Calculated properties

* FeCoNi2 in I4/mmm, +2.4% biaxial strain in the (001) plane: DFT (PBEsol) volume 10.8 Å³/atom
* C6H4ClNO in P21, No. 4, +2% biaxial strain parallel to (100): rVV10 (remark: doubtful) hole mass (harmonic mean over directions) 2.461 m_e
* NbRe2S4Se2 in P3m1, No. 156: vdW-DF3-opt2 density of states within about 0.2 eV of the Fermi level 0.748 states/eV per atom
* NbMo2CrN4 in P3m1, No. 156, P3m1 atomic arrangement with 4% mixed pairs: SevenNet-0 (machine-learned potential) energy relative to the P3m1 order with 9% unlike pairs -2.995 meV/atom